Crystal	Symmetry	System	Functional	Remark	Result
Zr3Al	Pm-3m	random distribution of Zr on the Al sublattice, 23% of Al sites, equivalent to 5.8 per 100 total lattice sites, no thermal vibrations, isotropic average	LDA + Kubo-Greenwood on PBEsol geometries	-	ρ0 73.5 μΩ cm; residual resistivity per unit defect concentration 13 μΩ cm per % of sites
WSi2	I4/mmm	interstitial Os diffusion	PBEsol on r2SCAN geometries	not checked against measurements; may not be converged with the cell's size	highest saddle-point energy along the Os diffusion path relative to bulk Os 9.11 eV
α-cristobalite SiO2(101) with 4.9 single silanols per nm²	-	etch step (*CH2)(*O)2SiF + H(g) → (*CH2)(*O)SiF• + *OH (H• breaking the Si-O back bond, from the O side; CH2 in place of one of the site's O neighbours), 1.63 nm² cell	r2SCAN+rVV10	not checked against measurements	relative energy of the product (separated reactants = 0) 1.14 eV
NiSi2	Fm-3m	Sb diffusing by the vacancy mechanism, substituting for Si, as a complex with a vacant Si site	r2SCAN	not checked against measurements	Eb(solute–vacancy), with Eb > 0 for attraction 0.76 eV
dissociation of adsorbed H2O into adsorbed OH and H on the O-covered, Si-terminated Mo3Si(110) surface (17.7 O nm⁻²)	-	periodic surface cell of 1.35 square nanometres	r2SCAN+rVV10//rev-vdW-DF2	the same calculation in rev-vdW-DF2 missed its lab check on clean surfaces' barriers; the surface itself rearranges; the layer rearranges into a lower form than its reference; the layer has a lower arrangement that the search missed; the barrier may be far too high, as the path may not begin at the reactant's lowest pose; counts from the reactant's rearranged layer; the top may be too high, as its layer is in a higher form than the reactant's; may include a further rebuilding of the surface; only an estimate, as no saddle converged	forward activation barrier from the adsorbed reactant 2.92 eV
zb-GaN:Ca,Sn with Ca on 16.7% and Sn on 16.7% of cation sites	-	no applied stress, one SQS realization with cell contents Ga32Ca8Sn8N48	PBEsol	not checked against measurements	lattice parameter a 4.690 Å
Cu	Fm-3m	ordered Ca-for-Cu substitution (1 per 16 Cu sites), neutral Cu15Ca cell of space group Im-3m, uniaxial tension along [110], other stress components relaxed	PBEsol	-	true stress at 1% tensile strain 1.07 GPa; true stress at 2.5% tensile strain 2.29 GPa; true stress at 3.8% tensile strain 2.94 GPa; true stress at 4.4% tensile strain 3.12 GPa; true stress at 5% tensile strain 3.28 GPa; true stress at 6.2% tensile strain 3.41 GPa
monoclinic HfO2	-	Si–C defect pair (Si_Hf–C_O), O site with Hf coordination number 3 and average bond distance 2.08 Å, supercell moment 1 μB for charge +3, 0 μB for charge +2	HISS	it has rearranged away from the named sites; the host also self-traps holes; such values missed their lab check	emission bandwidth at 0 K for hole capture by a center of charge +2 0.64 eV
transition state for protolytic elimination of HF from PtF6 + (CH3)3CNH2 to form Pt((CH3)3CNH)F5 in the gas phase	-	along the triplet reaction coordinate	ωB97X-D3(BJ)	-	magnitude of the imaginary wavenumber 220 cm⁻¹; total Hirshfeld charge of the reactant 1 fragment -0.37 e; net spin population on the first reactant fragment 1.06
reaction Cu(CF3C(O)CC(CF3)O)(hfac)* → Cu(hfac)* + CF3C(O)CC(CF3)O* on Al/Cu-terminated θ-CuAl2(101)	-	hfac: hexafluoroacetylacetonate	harmonic transition-state theory on RPBE//rev-vdW-DF2	-	log10 of the reverse rate coefficient in s⁻¹ per surface site at 300 °C, for unit coverages of the reacting species 5.9
Ge(100)-p(2×2) with tilted dimers and no adsorbates	-	reaction AlCl3 → AlCl2* + Cl* (dissociative adsorption), 1.28 nm² simulation cell	transition-state theory on rev-vdW-DF2//r2SCAN+rVV10	r2SCAN+rVV10 missed its lab check on barriers; the saddle may be that of another motion	base-10 logarithm of the rate constant (s⁻¹) at 100 °C, with the adsorbed state as the initial state 5.9; base-10 logarithm of the rate constant (s⁻¹) at 200 °C, with the adsorbed state as the initial state 7.4; base-10 logarithm of the rate constant (s⁻¹) at 300 °C, with the adsorbed state as the initial state 8.3; base-10 logarithm of the rate constant (s⁻¹) at 400 °C, with the adsorbed state as the initial state 9.0
reaction of H3O⁺(aq) with the SiO2 model cluster Si(OH)F2-OSiH3 that hydrolyzes the Si–O bond	-	without additional explicit water molecules, etchant 1 mol L⁻¹, associative route	DLPNO-CCSD(T)/CBS//B3LYP-D4 plus ωB97M-V/SMD solvation	this method missed its lab check; the change with temperature is unreliable; with so few waters the barrier may be far off	lg(k/s⁻¹) per bond from Eyring theory at 80 °C and c(etchant) = 1 mol/L -2.9; lg(k/s⁻¹) per bond from Eyring theory at 160 °C and c(etchant) = 1 mol/L -1.1